Mg at the Σ3 (112)[1-10] symmetric tilt grain boundary in fcc Al, substituting for Al 1.1 Å from the boundary plane, one solute atom per 0.78 nm²
functional: DFT-r2SCAN
remark: this method missed its lab check
E<sub>seg</sub> vs. substitutional solute in bulk Al (E<sub>seg</sub> < 0: segregation favored): -0.21 eV